Calculated properties

tetragonal Fe5Co2Pt2Ni in P4mm, +1.2% biaxial strain in the (100) plane by PBEsol => total magnetic moment per atom 1.85 Bohr magnetons per atom
tetragonal Ti5CuNi2 in P4/mmm by PBEsol => calculated energy gap 0.00 eV
orthorhombic CS2 in Pnma by SevenNet-0+D3(BJ) (machine-learned potential) (remark: doubtful: it relaxed to a cell whose proportions differ from the given one's by over 8%) => mean atomic volume 28.6 Å^3/atom
monoclinic Rb2SrSn2Se4 in C2/m by PBEsol => formation energy per atom -1.06 eV atom⁻¹